AlGaO3 (Cm, no. 8), ε_biax = +1% in the (001) plane | PBE+D3(BJ) | electron effective mass: 0.31 m_e
NbTa2K3O9 (P4/mmm, no. 123) | PBEsol | electron effective mass: 0.40 m_e
SnSi2O6 (C222, no. 21), ε_biax = +1.5% in the (100) plane | r2SCAN | electron effective mass: 0.62 m_e
Al6P5As (C222, no. 21) | r2SCAN | electron effective mass: 0.32 m_e